RbAgC2 (P4/mmm), Cs substituting for Rb, 1 in 8; MS-PBEl (remark: doubtful: it includes the strain energy of another functional's geometry); energy of substitution: 0.01 eV
H2Rb2Te (C2/c), (0 1 0) surface plane, 8.9 Å film; SCAN+rVV10; electron affinity: 1.06 eV
Al4CoIrRh2 (R-3m); r2SCAN meta-GGA; enthalpy of formation: -0.96 eV per atom
Mo2RuV3 (Cmmm); r2SCAN meta-GGA; enthalpy of formation: -0.26 eV per atom
Ba3BrInSe4 (Fmmm); HSE06 hybrid DFT; calculated largest energy gap near the Fermi level: 3.188 eV; calculated energy of the lowest unoccupied state relative to the highest occupied state: 3.188 eV
Al4Ge2NiSc2 (I4/mmm); PET-OMat-S (machine-learned potential); enthalpy of formation: -0.57 eV per atom
In4MgNi2 (R-3m), (10-11) surface plane, 3.7 Å film; HSE06 hybrid DFT (remark: doubtful); density of states N(E) averaged over approximately EF ± 0.2 eV: 0.456 states/eV per atom
Co5Cu7 (Cmmm); r2SCAN meta-GGA; density of states N(E) averaged over approximately EF ± 0.4 eV: 0.607 states/eV per atom; DOS spin polarization near EF: -53.21 %; largest single-site spin moment (m_max): 1.945 μB
C2N5V2W5 (P3m1); r2SCAN meta-GGA; lattice constant a: 2.851 Å; unit-cell edge length c: 19.53 Å
PtSSe3Zr (Cm), two-dimensional crystal, 1 layer; r2SCAN+D3(BJ); enthalpy of formation: -0.88 eV per atom
CuV3 (Cmmm), (0 1 0) surface plane, 7.8 Å film; r2SCAN meta-GGA; surface energy: 2.44 J/m2
FeGeHf (I4/mmm); r2SCAN meta-GGA; enthalpy of formation: -0.56 eV per atom
RuZr4 (I4/m), (1 1 0) surface plane, 11.0 Å film; r2SCAN meta-GGA; density of states N(E) averaged over approximately EF ± 0.2 eV: 0.973 states/eV per atom
RuTi3 (P4/mmm), Mg-on-Ti substitution (14-fold site), 1 in 24; r2SCAN meta-GGA; density of states N(E) averaged over approximately EF ± 0.4 eV: 1.040 states/eV per atom
CuMg5 (P-62m), (10-10) surface plane, 13.8 Å film; HSE06 hybrid DFT (remark: doubtful: it includes the strain energy of another functional's geometry); surface energy: 0.85 J/m2
Bi2Cs2Pd (C2/c); r2SCAN meta-GGA; calculated largest energy gap near the Fermi level: 0.849 eV; calculated energy of the lowest unoccupied state relative to the highest occupied state: 0.849 eV
InPSr (P4/nmm), (1 0 0) surface plane, 6.4 Å film; TM; density of states N(E) averaged over approximately EF ± 0.2 eV: 0.353 states/eV per atom
Nb4Rh (R-3m), (0001) surface, 13.8 Å film; HISS; calculated bandgap energy: 0.00 eV
Ti5IrGa2 (I4/mmm), (100) surface, 6.8 Å film; MS1; E_vac − EF: 4.42 eV
Y3Ag2Si4 (C2/m), (010) surface, 8.4 Å film; HSE12s+SOC; density of states N(E) averaged over approximately EF ± 0.2 eV: 0.256 states/eV per atom
LaAsP (P21/c), (001) surface, 10.1 Å film; HSE06 hybrid DFT; valence band maximum below the vacuum level: 3.57 eV
N3NbTa2 (P63/mmc), Sb-on-Ta substitution, 1 in 16; r2SCAN meta-GGA; energy of substitution: 6.01 eV
ordered CdS0.75Se0.25 (C2/m); r2SCAN meta-GGA; minimum atomic pair distance r_min: 2.697 Å
Se2Ti (P63/mmc); r2SCAN+D3(BJ); lattice constant a: 3.509 Å; unit-cell edge length c: 24.30 Å; density: 5.277 g cm⁻³; mean nearest-neighbour (NN) spacing: 2.556 Å; average interlayer spacing: 6.074 Å; vs measured: Se2Ti (hexagonal, P-3m1): density = 5.26 g/cm³